[r2SCAN molecular dynamics] F-modified Si(100) (16.9 F atoms/nm² added to the clean p(2×2) buckled-dimer surface), recoil ejection of F from the surface, kick along the outward normal to the F atom, which has 1 F-Si bond to the surface and is outermost, 1.18 nm² cell at 0 K, one trajectory after a recoil of 4.419 eV, the departing fragment being the kicked atoms with any ligands that hung on them, less any that have broken away (remark: may be off, as the trajectory didn't conserve energy well): magnetic moment within the departing fragment's atomic spheres (at 8.28 fs) = 0.00 μB, magnetic moment within the departing fragment's atomic spheres (at 18.48 fs) = 0.00 μB, magnetic moment within the departing fragment's atomic spheres (at 44.38 fs) = 0.00 μB, magnetic moment within the departing fragment's atomic spheres (at 58.98 fs) = 0.05 μB, magnetic moment within the departing fragment's atomic spheres (at 129.97 fs) = 0.05 μB, magnetic moment within the departing fragment's atomic spheres (at 168.86 fs) = 0.07 μB
[r2SCAN molecular dynamics] restructured form of amorphous SiO2 with F, recoil ejection of SiF from the surface, kick along the outward normal to the group SiF as a whole, which has 3 Si-O bonds to the surface and whose Si lies 1.22 Å below the highest atom, 1.45 nm² cell at 0 K, one trajectory after a recoil of 23.14 eV, the departing fragment being the kicked atoms with any ligands that hung on them, less any that have broken away (remark: a learned potential made the glass): magnetic moment within the departing fragment's atomic spheres (at 5.57 fs) = 0.00 μB, magnetic moment within the departing fragment's atomic spheres (at 11.29 fs) = 0.00 μB, magnetic moment within the departing fragment's atomic spheres (at 18.46 fs) = 0.25 μB, magnetic moment within the departing fragment's atomic spheres (at 26.48 fs) = 0.45 μB, magnetic moment within the departing fragment's atomic spheres (at 37.3 fs) = 0.53 μB, magnetic moment within the departing fragment's atomic spheres (at 50.9 fs) = 0.54 μB
[r2SCAN molecular dynamics] initially bare Al(111), then modified (added Br: 10.9 per nm²), recoil ejection of AlBr2 from the surface, kick along the outward normal to the group AlBr2 as a whole, which has 2 Al-Br bonds to the surface and whose Al lies 2.06 Å below the highest atom, 0.83 nm² cell at 0 K, one trajectory after a recoil of 1.834 eV, the departing fragment being the kicked atoms with any ligands that hung on them, less any that have broken away (remark: may be off, as the trajectory didn't conserve energy well): magnetic moment within the departing fragment's atomic spheres (at 1441.51 fs) = 0.00 μB, magnetic moment within the departing fragment's atomic spheres (at 1558.38 fs) = 0.00 μB
[r2SCAN molecular dynamics] aminated monoclinic HfO2(001), with 3.8 bridging NH2 and 3.8 bridging OH per nm², recoil ejection of Hf(NH2) from the surface, kick along the outward normal to the group Hf(NH2) as a whole with ligands that it shared with its neighbours, which has 5 Hf-O and 1 N-Hf bonds to the surface and whose Hf lies 2.15 Å below the highest atom, 1.06 nm² cell at 0 K, one trajectory after a recoil of 14.65 eV, the departing fragment being the kicked atoms with any ligands that hung on them, less any that have broken away (remark: may be off, as the trajectory didn't conserve energy well): magnetic moment within the departing fragment's atomic spheres (at 14.8 fs) = 0.00 μB, magnetic moment within the departing fragment's atomic spheres (at 29.8 fs) = 0.00 μB, magnetic moment within the departing fragment's atomic spheres (at 46.3 fs) = 0.00 μB, magnetic moment within the departing fragment's atomic spheres (at 65.8 fs) = 0.00 μB, magnetic moment within the departing fragment's atomic spheres (at 92.8 fs) = 0.00 μB, magnetic moment within the departing fragment's atomic spheres (at 128.8 fs) = 0.00 μB
[r2SCAN molecular dynamics] copper (110) (clean starting surface, added chlorine coverage 11.2 nm⁻²), recoil ejection of Cu from the surface, kick along the outward normal to the Cu atom, which has 3 Cu-Cu and 3 Cu-Cl bonds to the surface and lies 0.84 Å below the highest atom, 0.72 nm² cell at 0 K, one trajectory after a recoil of 4.862 eV, the departing fragment being the kicked atoms with any ligands that hung on them, less any that have broken away: magnetic moment within the departing fragment's atomic spheres (at 155.77 fs) = 0.00 μB, magnetic moment within the departing fragment's atomic spheres (at 200.43 fs) = 0.00 μB, magnetic moment within the departing fragment's atomic spheres (at 262.94 fs) = 0.00 μB